PET-MAD-S 1.6 (machine-learned potential) gives tetragonal Zn3La2Sc (P4/mmm, no. 123) a ΔH_f of -0.33 eV/atom.

r²SCAN+D3(BJ)-ATM gives rhombohedral ScAg2NaCl6 (R-3, no. 148) (remark: doubtful) a hole effective mass m_h* harmonically averaged over directions of 2.400 m_0.

HSE predicts that monoclinic InAuPd4 (C2/m, no. 12) (at 3 gigapascals) has a V/N of 15.8 Å³/atom.

PBEsol+DMFT predicts that Fe3Cu3Sb2As (P-6) (remark: not the ground state) has a highest long-lived on-site d-electron moment in the paramagnetic (PM) phase of 2.538 μ_B and a largest instantaneous d-electron local moment of 2.721 μ_B.

r²SCAN+rVV10 gives trigonal ZrHfC (P3m1, no. 156) a calculated bandgap of 0.00 eV.

HSE gives Mg6SeTe5 (R3) (+3% biaxial strain in the (10-10) plane) a lowest ω_opt(Γ) (< 0 if imaginary) of 44.65 cm^-1.

GGA-PBEsol gives tetragonal PdRuSi (P4/nmm, no. 129) a V/N of 14.3 Å³/atom.

HSE gives cubic W4VZr (F-43m, no. 216) a calculated bandgap of 0.00 eV.